Crystal, Theory, Remark, Result
B5C95 glass (2.472 g/cc), r2SCAN+rVV10, a learned potential made the glass, Young's modulus E 353 GPa; mean coordination 3.20; mean nearest-neighbour bond distance 1.467 Å; ΔE_form 0.589 eV atom⁻¹; P 0.15 GPa
Al0.69Y0.31O0.913N0.391 glass, r2SCAN with HSE06's shift, a learned potential made the glass, computed Tauc band gap 4.32 eV; index of refraction (n) for 633 nm light 1.926